Computed values

compound  space group  functional  remark  result
tetragonal Sc3LuS4F4  I4mm, No. 107  DFT (PBEsol)  -  enthalpy of formation -2.83 eV atom⁻¹
Zn8Se3Te5  P3m1  DFT (PBEsol)  without LO-TO splitting  maximum zone-center phonon frequency (no LO-TO splitting) 230 cm-1